First-principles data

At the rev-vdW-DF2 level, the band of the Si-O stretch of OH bonded to Si (mixed with the motion of the slab's own bonds; bend of OH bonded to Si; the higher in wavenumber of 2 such; 4 modes per cell) at the reacting site after the step Zn-O-H* + HfCl4 → Zn-O-HfCl3* + HCl (earlier: ZnMe2 binds at O-H and loses Me as CH4, then H2O replaces the grafted group's Me with OH, releasing CH4) on α-cristobalite SiO2(101) surface with 4.9 single silanol groups per nm² (A_cell = 1.6 nm²) (remark: such values missed their lab check in r2SCAN+rVV10; the product may have lower forms) shows a harmonic wavenumber (intensity-weighted mean) of 917 cm-1.